First-principles data

Formula, Space group, System, Theory, Remark, Result
rutile SnO2, -, "oxygen-site vacancy complexed with gallium incorporated on the tin sublattice, charge +2, spin 1/2, about Cs symmetry, nucleus: Sn with 6 O at 2.05 to 2.11 Å, 4.7 Å from the atom with the most spin, mean of 2 alike", r2SCAN on HSE06 geometries, -, net spin on the atom (in its Voronoi cell) 0.000 electrons
amorphous In2O3, -, "O atom (bonded to 3 In; 3.36 Å from the defect) at interstitial H (charge +1; as a hydroxyl; nearest metals In at 2.4 Å, In at 2.7 Å, In at 2.8 Å, In at 2.9 Å and In at 3.7 Å)", LAK on r2SCAN geometries, such values missed their lab check; a learned potential made the glass, quadrupole coupling C_Q of ¹⁷O 3.35 MHz
CH3OH* → CH3* + OH* on N(CH3)2-precovered Mo(110) (4.5 N(CH3)2/nm²), -, in-plane cell area 1.12 nm², harmonic transition-state theory on r2SCAN+rVV10//rev-vdW-DF2, "the same calculation in rev-vdW-DF2 missed its lab check on clean surfaces' barriers; the layer rearranges into a higher form than its reference, and a lower one may exist; only an estimate, as no saddle converged", "log10 of the forward rate constant in s⁻¹ (200 °C) 6.8; log10 of the forward rate constant in s⁻¹ (300 °C) 7.9; log10 of the forward rate constant in s⁻¹ (400 °C) 8.7; log10 of the backward rate constant in s⁻¹ (300 °C, per site at unit coverages) -8.2; log10 of the reaction probability per collision from the gas (300 °C, if the layer doesn't block it) -4.8"
hydroxylated monoclinic HfO2(-111) slab carrying 2.3 bridging and 2.3 terminal OH groups per square nanometer, -, "band of the torsion of OH bonded to Hf (one mode per cell) at the reacting site before the step O-H* + Ru(EtCp)(dmpd) → O-Ru(EtCp)* + Hdmpd (dmpd = 2,4-dimethylpentadienyl), in-plane cell area of 1.3 nm²", rev-vdW-DF2, not checked against measurements, "infrared intensity (per cell, field normal to the surface) 15 km/mol"
bare silicon (001) surface with a 2×1 reconstruction, -, "band of the bend of GeH bonded to three Si (2 modes per cell) at the reacting site after the step SiH4(g) → SiH3* + H* (at neighbouring atoms of two dimers in one row (bare Ge and bare Ge)), in-plane cell area of 2.4 nm²", rev-vdW-DF2, not checked against measurements; the product may have lower forms, "infrared intensity (per cell, field normal to the surface) 0.0 km/mol"
non-crystalline In-Ga oxide of metal composition In:Ga = 1:5, -, "Ga atom (bonded to 4 O at 1.81 to 1.85 Å), defect-free, melt-quenched sample 8", r²SCAN, "such values missed their lab check; a learned potential made the glass; the sign means little, as η is near 1", quadrupole coupling C_Q of ⁷¹Ga 6.1 MHz; field-gradient asymmetry η 0.90
a-Si3N4 terminated by F (4.3 nm⁻²) and NH (4.3 nm⁻²), -, "F atom (bonded to Si of the surface) of reacted WF6 (split into F5W (on N) and F (on Si)), surface coverage 0.86 nm⁻²", PBEsol ΔSCF on r2SCAN+rVV10 geometries, "its lab check passed, but had no case like this; one small patch, and a learned potential made the glass; the surface is metastable, as it has a lower form; other products may be lower", "core-level F 1s binding energy (from the vacuum level of the adsorbate-free surface, calibrated to one measured line) 691.11 eV"
Ru(0001) with 1 ML of H in fcc sites, -, "Si atom (bonded to 4 H, and to 3 Ru of the surface) of intact adsorbed SiH3, surface coverage 0.99 nm⁻²", r2SCAN on r2SCAN+rVV10 geometries, a bond of the surface opens, "Bader charge of Si (ground state) 2.17 e; Bader charge of Si (with the core hole, counting its charge) 1.03 e; adsorbate's gain of Bader electrons with the core hole (which overstates the charge transfer) 1.02"
non-crystalline Ga-Zn oxide of metal composition Ga:Zn = 1:2, -, "Ga atom (bonded to 4 O at 1.86 to 1.87 Å), defect-free, melt-quenched sample 3", r²SCAN, "such values missed their lab check; a learned potential made the glass; the sign means little, as η is near 1", quadrupole coupling C_Q of ⁷¹Ga 10.4 MHz; field-gradient asymmetry η 0.99
step Ir(CH2CHCH2)(CO)3* + O* → Ir(CO)3* + CH2CH(CH2)O* on Ir(211) with a preadsorbed O coverage of 7.7 nm⁻², -, in-plane cell area 1.82 nm², optB88-vdW//rev-vdW-DF2, the same calculation in rev-vdW-DF2 missed its lab check on clean surfaces' barriers; the clean surface was searched harder than the layer; an earlier saddle may be higher; the clean surface's cell may differ in width; the clean surface's value is doubtful, "energy of the transition state less that on the clean surface, both relative to the gas 2.67 eV"
CoCp(CO)2 adsorbed on bare Pd(111), -, "coverage 0.95 per nm², intact", r2SCAN+rVV10, -, deformation energy of the surface 0.09 eV; deformation energy of the adsorbate 1.54 eV; interaction energy of the deformed adsorbate and surface -4.60 eV; nonlocal dispersion term of the adsorption energy -0.81 eV
Mo3Si, Pm-3n, interstitial Zn, RPBE on r2SCAN geometries, not checked against measurements, solution energy (against bulk Zn) 5.76 eV
wurtzite GaN, -, "manganese incorporated on the gallium sublattice complexed with beryllium incorporated on the gallium sublattice, charge -1, spin 2, about Cs symmetry, nucleus: Ga with 4 N at 1.93 to 1.97 Å, 3.13 Å from the atom with the most spin, mean of 2 alike", PBEsol on HSE06 geometries, -, quadrupole coupling eQVzz/h of ⁶⁹Ga -9.41 MHz; net spin on the atom (in its Voronoi cell) 0.017 electrons
Sb on Ta's site in amorphous TaB2, -, mean over sites, PBEsol on r2SCAN geometries, not checked against measurements; a learned potential made the glass; sites were chosen for an easy hop of the host's atom, binding energy to a neighbouring Ta vacancy (positive if they attract) 0.59 eV
PtSi, Pnma, "MnP-type structure, axes b < a < c, in shear on (101) along [010], other stresses relaxed", GGA-PBEsol, "the same calculation in r2SCAN missed its lab check; in r2SCAN the structure is unstable, or nearly so, even before it's strained; earlier instabilities weren't tested", ideal shear strength (first peak of the true stress) 7.91 GPa
unsupported 5-cation-layer Hf0.5Zr0.5O2 (111) slab cleaved from the centrosymmetric orthorhombic Pbcn phase, -, "indices defined for lattice constants 4.9, 5.7, 5.2 Å, hafnium and zirconium occupying alternate planes, double-sided adsorption with 1 HF per side in a 48 Å² cell", one-shot HSE06 on r2SCAN+rVV10 orbitals and geometries, this method missed its lab check; it may have no barrier to the lower form; sensitive to the arrangement of H; only metastable; the k-mesh can miss a band edge, "ionisation energy (from the bulk band edge, face with the higher vacuum level) 8.80 eV; ionisation energy (from the bulk band edge, face with the lower vacuum level) 8.71 eV"
HfO2/SiO2 on Si(001), -, Si atom (bonded to 3 O at 1.60 to 1.80 Å and 1 Hf at 3.02 Å; 1.2 Å from the defect's centre; 0.3 Å into the amorphous HfO2 from the SiO2/HfO2 interface nearest the channel's upper face) at an O vacancy (charge 0; 0.1 Å into the amorphous SiO2 from the SiO2/HfO2 interface nearest the channel's upper face) in a stack, HSE, one small model of the interface, intrinsic-atomic-orbital (IAO) charge of Si (ground state) 1.08 e
zinc-blende GaSb, F-43m, "fluorine interstitial migration, path: the lowest for long-range travel, charge -1", r²SCAN, not checked against measurements, migration barrier 0.67 eV; migration volume (positive if pressure raises the barrier) 0.9 Å³; slope of the migration barrier with tensile biaxial strain in the (001) plane -4 meV/%; slope of the migration barrier with tensile strain under uniaxial stress along [110] (minimum over orientations) -24 meV/%; slope of the migration barrier with tensile strain under uniaxial stress along [110] (maximum over orientations) 20 meV/%
zinc-blende Si0.5Ge0.5, F-43m, "silicon-site vacancy complexed with tin incorporated on the germanium sublattice, an ordered alloy, charge 0, spin 1, about C3v symmetry, nucleus: Sn with 3 Si at 2.69 to 2.70 Å, part of the defect, 3.12 Å from the atom with the most spin", PBEsol on HSE06 geometries, the ground state is unsure; probably depends on the cell's size; the isotropic part lacks core polarization, isotropic ¹¹⁹Sn hyperfine coupling a 59.4 MHz; axial ¹¹⁹Sn hyperfine coupling b (A∥ = a + 2b) 1.30 MHz
amorphous In-Ga-Zn-O (In:Ga:Zn = 5:1:6), -, "O atom (bonded to 1 In and 3 Zn; 3.03 Å from the defect) at an O vacancy holding two H (charge +2; as one H on metal and a hydroxyl; the missing O was bonded to 4 Zn; nearest metals Zn at 1.9 Å, Zn at 1.9 Å, Zn at 2.0 Å, Zn at 2.0 Å and Ga at 3.6 Å)", HSE06 on r2SCAN geometries, such values missed their lab check; a learned potential made the glass, quadrupole coupling C_Q of ¹⁷O 1.90 MHz
hydroxylated (0001) slab of wurtzite ZnO (bridging OH: 5.6 nm⁻²), -, "surface Zn atom (bonded to 3 O, and to N of the adsorbate; 1.1 Å below the adsorbate-free surface's top heavy atom) beside the adsorbed product of the step O-H* + In(NMe2)3 → O-In(NMe2)2* + HNMe2, surface coverage 0.92 nm⁻²", HSE06 ΔSCF on r2SCAN+rVV10 geometries, "its lab check passed, but had no case like this; the slab has an unscreened polarization field; the slab's own field lowers the top's lines by roughly 0.2 eV against the substrate's; the product may have lower forms; less sure, as electrons probably drifted into a level that the hole pulls down", core-level Zn 2p3/2 binding-energy shift (relative to the substrate's own line) 0.28 eV
Ni-site Y in amorphous Ni50Zr50, -, "mean across local environments, one per site", r²SCAN, a learned potential made the glass, Bader charge of Y 1.08 e; Bader volume of Y 16.9 Å³; magnetic moment of Y 0 μB; distance from Y to its nearest atom 2.71 Å
monoclinic ZrO2, P2_1/c, "nitrogen incorporated on the oxygen sublattice complexed with magnesium incorporated on the zirconium sublattice, charge 0, spin 1/2, on the O site with 3 Zr at a mean 2.09 Å, about C1 symmetry, nucleus: Zr with 7 O at 2.06 to 2.28 Å, 3.02 Å from the atom with the most spin", r2SCAN on HSE06 geometries, the isotropic part lacks core polarization; in a test radical the isotropic part was over 25% off the all-electron value, axial ⁹¹Zr hyperfine coupling b (A∥ = a + 2b) -2.62 MHz
product complex of the gas-phase abstraction SiH(N(CH3)2)3 + O → SiH(N(CH2)(CH3))(N(CH3)2)2 + OH, -, triplet spin state, PW6B95-D3(BJ)//ωB97X-D3(BJ), not checked against measurements, enthalpy at 298 K relative to the separated reactants -80.6 kJ/mol